Simulation summary

- Ba4AsBr4Cl [Immm]: DFT-r2SCAN (remark: doubtful) hole mass (harmonic mean over directions) 0.953 m_e
- SbNS [P21/c]: HLE17 electron effective mass 0.83 electron masses
- Cd3Hg2S4Te [R3m]: DFT-PBEsol (remark: without LO-TO splitting) highest zone-center phonon 283 cm⁻¹
- 2H-CuAlO2, biaxially strained by +1.6% in the (10-10) plane: MACE-MPA-0 (machine-learned potential) lowest optical phonon at the zone centre (negative if imaginary) 78.89 cm⁻¹
- LaAuSe2 [Pnnm], on the lattice of LaAuS2: DFT-HSE06 mean distance to the nearest neighbour 2.565 Å, mean distance from the Se site to its first shell of neighbours 2.446 Å
- Zr3Pt4As4 [I-42m]: BLYP calculated band gap 0.3 eV
- rock-salt GaN [Fm-3m], +2% uniaxial strain along [001]: PBEsol on HSE06 bands + spin-orbit coupling electron mobility at 300 K (mean over directions) 627.3 cm²/(V s), electron mobility at 300 K (along the stress) 709.9 cm²/(V s), electron mobility at 300 K (across the stress, on average) 586.0 cm²/(V s), hole mobility at 300 K (mean over directions) 79.19 cm²/(V s), hole mobility at 300 K (along the stress) 28.29 cm²/(V s), hole mobility at 300 K (across the stress, on average) 104.6 cm²/(V s); vs experimental value: unstrained GaN (wurtzite, P63mc): electron mobility 1000 cm²/(V s), hole mobility 30 cm²/(V s)
- FeZn5 [R32]: N12 (remark: not the ground state) density of states within about 0.2 eV of the Fermi level 0.671 states/eV per atom, spin polarisation near the Fermi level -53.25 %, largest spin moment on one atom 1.243 μB
- LiK2BiCl6 [R3]: HLE16 hole mass (harmonic mean over directions) 3.404 m_e
- Ti6NbMoC4 [R3m]: SOGGA formation energy -0.6 eV per atom
- GaSb, applied [001]–[110] shear of +1.2%: PBE0 calculated band gap 1.4 eV; vs experimental value: unstrained GaSb (ZnS type, F-43m): band gap 0.7 eV (298 K)
- YBiO4 [C2/c]: AM05 calculated smallest direct gap 0.918 eV
- YInCO [R-3m]: DFT-PBEsol volume 15 Å³ per atom
- HfTi2V6Mn3 [Immm]: r2SCAN+rVV10 volume 13 Å³ per atom
- CaZnPb2As4 [I-4]: AK13 hole mass (harmonic mean over directions) 0.300 m_e
- Lu2In3Ga3N8 [P3m1]: DFT-HSE06 formation energy -0.5 eV per atom